We ran RPBE on trigonal HfV5CN5 (P3m1, no. 156) (under biaxial strain of -3.6% in the (0001) plane) and found that its volume is 9.1 Å³/atom.
We ran PET-OMat-S (machine-learned potential) on rhombohedral Ga2Al2SbAs3 (R3m, no. 160) and found that its volume is 25.2 Å³/atom.
When tetragonal TaPV2O10 (P4, no. 75) is calculated with PBE, the volume is 12.9 Å³/atom.
We ran MACE-MPA-0 (machine-learned potential) on trigonal CdMnTe2 (P-3m1, no. 164) (-1% [0001] uniaxial strain) and found that its volume is 27.1 Å³/atom.